First-principles data

Q: What does DFT-HSE06 give for F substituting for O next to Mg substituting for Hf in ordered Hf₀.₅Zr₀.₅O₂ in #7 (polar orthorhombic phase, Hf and Zr in alternate (001) planes, charge 0, spin 1/2, on the O site with 1 Hf and 2 Zr at a mean 2.11 Å, about C1 symmetry, nucleus: Zr with 7 O at 2.01 to 2.27 Å, 2.27 Å from the atom with the most spin) (remark: this charge is never the stable one; the isotropic part lacks core polarization)?
A: The b(⁹¹Zr) (axial hf coupling, A∥ = a + 2b) is 0.25 MHz.

Q: What does DFT-HSE06 give for Y substituting for Zr in m-zirconium(IV) oxide (charge 0, spin 1/2, about C1 symmetry, nucleus: Zr with 7 O at 2.06 to 2.19 Å, 2.19 Å from the atom with the most spin) (remark: a lower, rearranged state exists; the isotropic part lacks core polarization)?
A: The b(⁹¹Zr) (axial hf coupling, A∥ = a + 2b) is 0.56 MHz.

Task: estimate the DFT-HSE06 result for an oxygen divacancy in zircon (ZrSiO₄) (charge -1, spin 1/2, about C2 symmetry, nucleus: Zr with 6 O at 2.23 to 2.32 Å, with the most spin) (remark: hardly checked against measurements for such a metal; this charge is never the stable one; the orbital term is left out, and may be large; the isotropic part lacks core polarization).
Answer: b(⁹¹Zr) (axial hf coupling, A∥ = a + 2b) 23.3 MHz